Computed values

α-cristobalite SiO<sub>2</sub>(101) with a single-silanol density of 4.9 nm⁻², band of the Si-O stretch of OH bonded to Hf and Si (one mode per cell) at the reacting site after the step O-HfCl3* + glycol → O-HfCl2(OCH2CH2OH)* + HCl (earlier: HfCl4 binds at O-H and loses Cl as HCl), computational cell 1.6 nm² in area / PBEsol (remark: such values missed their lab check in r2SCAN+rVV10; another conformer than in r2SCAN+rVV10; the product may have lower forms) / harmonic wavenumber 804 cm^-1
Si(100)-(2×1), with one H on each dimer atom, band of the Si-H stretch of SiH bonded to three Si (6 modes per cell) at the reacting site before the step Si-H* + Ru(EtCp)(dmpd) → Si-Ru(EtCp)* + Hdmpd (dmpd = 2,4-dimethylpentadienyl), 1.2 nm² cell / rev-vdW-DF2 / intensity-weighted harmonic frequency ΣI_iω_i/ΣI_i 2083 cm^-1